Calculations on BaB2Se6 (Cmce) with r²SCAN yield an electron DOS mass of 2.89 m0, a hole density-of-states effective mass of 0.78 m0, a minimum interband spacing to the next-higher band over near-edge electron states of 0.07 eV, a m*e along the lightest axis of 1.06 m0, an electron effective mass in the heaviest direction of 3.57 m0 and an abs(Ec↑ − Ec↓) of 0.00 eV.
Calculations on BaAg4As2 (R-3m) with r²SCAN yield an E_f of -0.40 eV per atom.
Calculations on Ta4SeS (P4mm) with rev-vdW-DF2 yield an E_f of -0.54 eV per atom.
With r²SCAN, we obtain for TiMn8Ni9Al18 (C2/m) a B0 of 123 GPa.